Task: estimate the rev-vdW-DF2 result for an ordered monolayer of the phosphonic acid C7H9O3P (R-PO(OH)2 → RPO3H* + ½ H2, R = benzyl) on bare Mo(110) (3.58 molecules per nm², 1 per cell).
Answer: average number of bonds between adsorbate and surface, Nb 3 per molecule and average O–Mo bond length (molecule–surface) 2.25 Å

Q: What does rev-vdW-DF2 give for an ordered monolayer of the alkene C8H8 (Si-H* + R-CH=CH2 → Si-CH2CH2R*, R = phenyl) on Si(110), with one H on each top Si atom (3.19 molecules per nm², 2 per cell)?
A: The average number of bonds between adsorbate and surface, Nb is 1 per molecule and the average C–Si bond length (molecule–surface) is 1.92 Å.

Q: What does rev-vdW-DF2 give for an ordered monolayer of the carboxylic acid C13H10O2 (R-COOH → RCOO* + ½ H2, R = biphenyl-4-yl) on clean Ag(111) (areal density 3.47 nm⁻², 1-molecule supercell)?
A: The average number of bonds between adsorbate and surface, Nb is 3 per molecule and the average O–Ag bond length (molecule–surface) is 2.37 Å.

Task: estimate the rev-vdW-DF2 result for an ordered monolayer of C6H6O (R-OH → RO* + ½ H2, R = phenyl) on clean Ru(0001) (areal density 3.97 nm⁻², 2-molecule supercell) (remark: a ring has leant over, and binds through its carbons).
Answer: average number of bonds between adsorbate and surface, Nb 6 per molecule, average O–Ru bond length (molecule–surface) 2.06 Å and average C–Ru bond length (molecule–surface) 2.46 Å

Task: estimate the rev-vdW-DF2 result for an ordered monolayer of the carboxylic acid C13H10O2 (R-COOH → RCOO* + H*, R = biphenyl-4-yl, H* on a surface anion) on unfunctionalized Cu₂O(111) (areal density 4.84 nm⁻², 3-molecule supercell) (remark: a non-stoichiometric surface may be more stable; not every molecule is bonded to the surface; protons moved, so the layer isn't quite the equation's product; includes a rearrangement of the surface).
Answer: average number of bonds between adsorbate and surface, Nb 1 per molecule

Q: What does rev-vdW-DF2 give for an ordered monolayer of the carboxylic acid C8H8O2 (R-COOH → RCOO* + ½ H2, R = benzyl) on clean W(110) (areal density 4.04 nm⁻², 2-molecule supercell)?
A: The average number of bonds between adsorbate and surface, Nb is 2 per molecule and the average O–W bond length (molecule–surface) is 2.10 Å.

Q: What does rev-vdW-DF2 give for an ordered monolayer of C6H6O (R-OH → RO* + ½ H2, R = phenyl) on clean Al(111) (areal density 4.15 nm⁻², 2-molecule supercell)?
A: The average number of bonds between adsorbate and surface, Nb is 1.5 per molecule and the average O–Al bond length (molecule–surface) is 1.88 Å.